the aqueous conversion of [Cu(H2O)4]⁺ (tetrahedral, singlet) to [Cu(H2O)3]⁺ (T-shaped, singlet) (balanced by liquid water) was studied in ωB97M-V/SMD//B3LYP-D4 with no outer waters (remark: not checked against measurements), where its standard Gibbs free energy change at 25 °C equals -3.2 kJ/mol.
the aqueous conversion of [Ga(C3H2O4)2(H2O)2]⁻ (octahedral, singlet, ligand bound by 4 carboxyl O) to [Ga(C3H2O4)(C3H3O4)(OH)(H2O)2]⁻ (octahedral, singlet, ligand bound by 3 carboxyl O, protonated at carboxyl O) (balanced by liquid water; ligand, in any protonation state: malonate) was studied in ωB97M-V/SMD//B3LYP-D4 with no outer waters (remark: not checked against measurements), where its standard Gibbs free energy change at 25 °C equals 33.1 kJ/mol.
the aqueous conversion of [Hf(NH2O)(OH)(H2O)5]²⁺ (distorted dodecahedral, singlet, ligand bound by 1 O on N and 1 amine N) to [Hf(NH2OH)(OH)2(H2O)3]²⁺ (octahedral, singlet, ligand bound by 1 O on N, protonated at amine N) (balanced by liquid water; ligand, in any protonation state: hydroxylamine) was studied in PBE0-D3(BJ)/SMD//B3LYP-D4 with no outer waters (remark: not checked against measurements), where its standard Gibbs free energy change at 25 °C equals -10.0 kJ/mol.
Within PBE0-D3(BJ)/SMD//B3LYP-D4 with no outer waters, the aqueous conversion of [In(C3H4N2)(H2O)5]³⁺ (octahedral, singlet, ligand bound by 1 ring N, protonated at ring N) to [In(C3H4N2)(H2O)7]³⁺ (dodecahedral, singlet, ligand bound by 1 ring N, protonated at ring N) (balanced by liquid water; ligand, in any protonation state: imidazole) (remark: not checked against measurements) is found to have a standard Gibbs free energy change at 25 °C of 45.5 kJ/mol.
the aqueous conversion of [Ni(NH3)4(H2O)2]²⁺ (octahedral, triplet) to [Ni(NH3)4(H2O)]²⁺ (square pyramidal, triplet) (balanced by liquid water) was studied in LC-ωPBE-D3(BJ)/SMD//B3LYP-D4 with no outer waters (remark: not checked against measurements), where its standard Gibbs free energy change at 25 °C equals 9.1 kJ/mol.
Within r²SCAN-D4/SMD//B3LYP-D4 with no outer waters, the aqueous conversion of [CrF2(H2O)3] (square pyramidal, quintet) to [CrF2(H2O)2] (square planar, quintet) (balanced by liquid water) (remark: not checked against measurements) is found to have a standard Gibbs free energy change at 25 °C of -3.0 kJ/mol.
Within ωB97M-V/SMD//B3LYP-D4 with 12 explicit outer waters and a learned potential's vibrations, the aqueous conversion of [FeCl3(OH)]⁻ (tetrahedral, sextet) to [FeCl3(OH)(H2O)]⁻ (trigonal bipyramidal, sextet) (balanced by liquid water) (remark: not checked against measurements; unsure by about 10 kJ/mol) is found to have a standard Gibbs free energy change at 25 °C of 11.0 kJ/mol.
Within LC-ωPBE-D3(BJ)/SMD//B3LYP-D4 with no outer waters, the aqueous conversion of [In(H2O)6]³⁺ (octahedral, singlet) to [In(H2O)8]³⁺ (square antiprismatic, singlet) (balanced by liquid water) (remark: not checked against measurements) is found to have a standard Gibbs free energy change at 25 °C of 40.1 kJ/mol.
Within r²SCAN-D4/SMD//B3LYP-D4 with no outer waters, the aqueous conversion of [FeCl(OH)(H2O)4] (octahedral, quintet) to [FeCl(OH)(H2O)3] (trigonal bipyramidal, quintet) (balanced by liquid water) (remark: not checked against measurements) is found to have a standard Gibbs free energy change at 25 °C of -11.9 kJ/mol.
Within PBE0-D3(BJ)/SMD//B3LYP-D4 with no outer waters, the aqueous conversion of [Cu(C3H6NO2)(H2O)4]⁺ (octahedral, doublet, ligand bound by 1 amine N and 1 carboxyl O) to [Cu(C3H6NO2)(H2O)3]⁺ (square pyramidal, doublet, ligand bound by 1 amine N and 1 carboxyl O) (balanced by liquid water; ligand, in any protonation state: β-alaninate) (remark: not checked against measurements) is found to have a standard Gibbs free energy change at 25 °C of -3.1 kJ/mol.
Within PBE0-D3(BJ)/SMD//B3LYP-D4 with no outer waters, the aqueous conversion of [VOCl2(OH)(H2O)]⁻ (distorted trigonal bipyramidal, doublet) to [VOCl2(OH)]⁻ (tetrahedral, doublet) (balanced by liquid water) (remark: not checked against measurements) is found to have a standard Gibbs free energy change at 25 °C of 12.1 kJ/mol.
Within LC-ωPBE-D3(BJ)/SMD//B3LYP-D4 with no outer waters, the aqueous conversion of [Ni(C3H5O3)(H2O)4]⁺ (octahedral, triplet, ligand bound by 1 alcohol OH and 1 carboxyl O, protonated at coordinated alcohol O) to [Ni(C3H5O3)(H2O)5]⁺ (octahedral, triplet, ligand bound by 1 carboxyl O, protonated at alcohol O) (balanced by liquid water; ligand, in any protonation state: L-lactate) (remark: not checked against measurements) is found to have a standard Gibbs free energy change at 25 °C of 13.4 kJ/mol.